When B on Ga's site next to Sn on Ga's site in wurtzite GaN in P63mc (charge +1, atom: B with 4 N at 1.63 to 1.69 Å, part of the defect) is calculated with PBEsol ΔSCF on r2SCAN geometries (remark: such values missed their lab check, which had only other elements), the ΔE_B(B 1s) relative to B_Ga (q = 0) is 0.44 eV.
We ran PBEsol ΔSCF on r2SCAN+rVV10 geometries on a B atom (bonded to 3 Cl, and to O of the surface) of intact adsorbed BCl3 on fluorinated monoclinic HfO2(001), with 7.6 bridging F per nm² (coverage 0.95 per nm²) (remark: not checked against measurements; one of several forms of this termination; the surface is metastable, as it has a lower form; partly dissociated, with a bond stretched by over 18%) and found that its B 1s binding energy shift relative to B bonded to 3 Cl in gas-phase BCl3 is -1.79 eV.
When the H–B complex (H_i–B_In) in InP (charge -1, atom: B with 1 H at 1.21 Å and 3 P at 2.05 Å, part of the defect) is calculated with HSE06 ΔSCF on r2SCAN geometries (remark: such values missed their lab check, which had only other elements; one k-point can split like atoms by about 0.3 eV), the ΔE_B(B 1s) relative to B_In (q = 0) is -1.26 eV.
When a B atom (in B2H6; bonded to 3 H, and to O of the surface) of reacted B2H6 (rearranged) on hydroxylated wurtzite ZnO(0001), with 5.6 bridging OH per nm² (coverage 0.92 per nm²) is calculated with PBEsol ΔSCF on r2SCAN+rVV10 geometries (remark: not checked against measurements; the slab has an unscreened polarization field; other products may be lower), the B 1s XPS chemical shift referenced to the B atom bonded to B and 4 H in the free B2H6 molecule is -3.32 eV.
We ran PBEsol ΔSCF on r2SCAN geometries on As on Si's site next to B on Si's site in 4H-SiC in P63mc (4H polytype, charge 0, on the Si site with 4 C at 1.88 to 1.89 Å and the Si site with 4 C at 1.89 to 1.90 Å, atom: B with 4 C at 1.76 to 1.77 Å, part of the defect) (remark: such values missed their lab check, which had only other elements) and found that its ΔE_B(B 1s) relative to B_Si (q = -1) is 0.45 eV.
We ran r2SCAN ΔSCF on the Mg–B complex (MgB–BN) in hexagonal BN (at the measured lattice, charge +3, atom: B with 3 N at 1.47 to 1.55 Å, part of the defect) (remark: such values missed their lab check, which had only other elements; less sure, as charge may have moved towards the hole) and found that its B 1s core-level shift (CLS) referenced to the ideal bulk crystal is 4.46 eV and its final-state term of the B 1s CLS (referenced to the defect-free bulk) is -0.58 eV.
We ran HSE06 ΔSCF on r2SCAN geometries on B on Mg's site next to Li on Mg's site in MgO in Fm-3m (charge 0, atom: B with 3 O at 1.40 to 1.43 Å, 2 Mg at 2.41 Å and 1 Li at 2.43 Å, part of the defect) (remark: such values missed their lab check, which had only other elements) and found that its ΔE_B(B 1s) relative to B_Mg (q = +1) is -0.66 eV.
We ran PBEsol ΔSCF on r2SCAN+rVV10 geometries on a B atom (in BH2; bonded to 2 H, and to 3 Co of the surface) of the adsorbed product of the step BH3 → BH2* + H* on clean Co(0001) (adsorbate coverage of 1.19 per nm²) (remark: not checked against measurements; the product may have lower forms) and found that its shift in B 1s core ionisation energy (binding energy plus adsorbate-free surface work function) relative to boron attached to 3 H in BH3 gas is -4.67 eV.
We ran HSE06 ΔSCF on r2SCAN geometries on B on Al's site next to Ga on Al's site in wurtzite AlN in P63mc (charge 0, atom: B with 4 N at 1.66 to 1.69 Å, part of the defect) (remark: such values missed their lab check, which had only other elements) and found that its ΔE_B(B 1s) relative to B_Al (q = 0) is -0.02 eV.